Computed values

Crystal  Space group  Case  Method  Remark  Result  measured
CrMnTe2  P4/mmm  -  DFT (PBE)  without LO-TO splitting  maximum zone-center phonon frequency (no LO-TO splitting) 167 cm-1  -
ordered In0.8Ga0.2Sb  R3m  (11-20) surface, film 7.0 angstroms in thickness  DFT (PBE)  -  VBM depth below vacuum 4.6 eV  -
CoPdNi  P3m1  (11-20) surface, 7.8 Å film  vdW-DF2  doubtful: it includes the strain energy of another functional's geometry  surface energy 1.4 J m⁻²  -
PtCuSn2  Pnnm  (0 1 0) surface, film 7.1 angstroms in thickness  MACE-MPA-0 (machine-learned potential)  -  surface energy 0.7 J m⁻²  -
cotunnite-type calcium hydride  -  (0 1 0) surface, film 3.5 angstroms in thickness  DFT (PBEsol)  -  slab thickness d between the centres of the outermost atoms 2.386 Å; shortest interatomic distance 2.244 Å  -
ordered Zr0.5Ti0.5N  P4/mmm  (1 1 0) surface, film 11.0 angstroms in thickness  WC  -  vacuum work function 2.5 eV  -
Y2PCl3  P4/mmm  -  r2SCAN meta-GGA  -  a-axis length 5.534 Å; lattice constant c 5.284 Å  -
CdI2-type magnesium bromide  P-3m1  ultrathin sheet, thickness of 4 layers  PBE+D3(BJ)  -  VBM depth below vacuum 7.3 eV  -
alpha-GeTe  R3m  (11-20) surface, 8.4 Å film  r2SCAN meta-GGA  -  E_vac − E_CBM 4.1 eV  GeTe (R3m): electron affinity 4.2 eV (2e+20 carriers per cm³, from Al-Al2O3-GeTe junction, tunnelling)
Ge3N4  I-43d  C substituting for N, 1 in 16  PBE0@PBE  -  calculated maximum gap around the Fermi energy 2.893 eV; calculated energy of the lowest unoccupied state relative to the highest occupied state 2.893 eV; total spin magnetic moment of the cell 1 μ_B; maximum site-projected spin moment 0.237 μ_B  -
W2MoS3Se3  Cm  -  PBE+D3(BJ)  -  a-axis length 16.72 Å; b lattice parameter 3.219 Å; lattice constant c 6.508 Å; theoretical density 7.872 g/cc; mean nearest-neighbour distance 2.447 Å; ∠(a, c) of the conventional cell 106.4 deg  -
TaTiSi2  -  film, in (010) orientation,, thickness ≈ 10 Å, indices referred to the ordered cell, V substituted for the outermost Ta  DFT (PBEsol)  -  total magnetic moment per atom 0.3 μ_B/atom  -
MgSiSb2  Pna21  -  DFT (PBE)  -  E_f 0.0 eV per atom  -
In3Al5As8  Amm2  -  DFT-LDA  -  atomic volume 24 Å3/atom  -
CuBi  P63/mmc  -  DFT (PBE)  doubtful: it includes the strain energy of another functional's geometry  E_f 0.1 eV per atom  -
SiGe  Imm2  (010) surface, 6.5 Å film, hydrogen-capped  SCAN  -  E_vac − E_CBM 3.8 eV  -